Simulation summary

bare Cu(111) versus amorphous SiO2 with 4.1 OH per nm², initial uptake of tetrakis(ethylmethylamido)hafnium after the inhibitor bis(dimethylamino)dimethylsilane (100 Pa; a layer with a one-molecule gap in each cell wherever it stays), precursor at 10 Pa
functional: transition-state theory on optB88-vdW//r2SCAN+rVV10 (no better than guessing on published processes)
remark: r2SCAN+rVV10 missed its lab check on sticking probabilities; first steps on ideal surfaces, not a film's selectivity; one patch of a glass that a learned potential made; the slab has a lower form; this approach missed its lab check on selectivity; uptake on Cu(111) may be too high; uptake on SiO2 may be too high
log10 of the uptake rate ratio of Cu(111) to SiO2 at 150 °C: 0.0
log10 of the uptake rate ratio of Cu(111) to SiO2 at 250 °C: 0.0
log10 of the uptake rate ratio of Cu(111) to SiO2 at 350 °C: -0.2